Compound & Symmetry & Case & Theory & Remark & Result \\
\hline
Ga$_2$SiS & I$\bar{4}$2d, tetragonal & Si vacancy defect, in the growth that favours it most & r2SCAN with HSE06 band edges & further charges may be stable & defect formation energy at the valence band maximum (q = +4) 1.39 eV; defect formation energy at the valence band maximum (q = +3) 1.45 eV; defect formation energy at the valence band maximum (q = +2) 1.12 eV; defect formation energy at the valence band maximum (q = +1) 1.64 eV; defect formation energy at the valence band maximum (q = 0) 1.78 eV; defect formation energy at the valence band maximum (q = -1) 3.02 eV \\
Zn$_2$MoO$_7$Te & P2$_1$, monoclinic & Te vacancy defect, in the growth that favours it most & r2SCAN with HSE06 band edges & further charges may be stable & defect formation energy at the valence band maximum (q = +2) 2.77 eV; defect formation energy at the valence band maximum (q = +1) 3.12 eV; defect formation energy at the valence band maximum (q = 0) 4.81 eV; defect formation energy at the valence band maximum (q = -1) 7.45 eV; defect formation energy at the valence band maximum (q = -2) 10.10 eV; defect formation energy at the valence band maximum (q = -3) 13.46 eV \\
thorium oxide selenide & P4/nmm, tetragonal & Th self-interstitial, in the growth that favours it most & r2SCAN with HSE06 band edges & further charges may be stable & defect formation energy at the valence band maximum (q = +4) 2.29 eV; defect formation energy at the valence band maximum (q = +3) 3.46 eV; defect formation energy at the valence band maximum (q = +2) 4.90 eV \\
Zn$_3$Ag$_2$F$_8$ & C2/m, monoclinic & Li substituting for Zn, site 2a at 0 0 0, in the growth that favours it most & r2SCAN with HSE06 band edges & further charges may be stable; Its formation energy is below zero at every Fermi level, so either the crystal takes up this defect in bulk, or a competing phase that would limit it isn't listed & defect formation energy at the valence band maximum (q = 0) -0.72 eV; defect formation energy at the valence band maximum (q = -1) 1.38 eV \\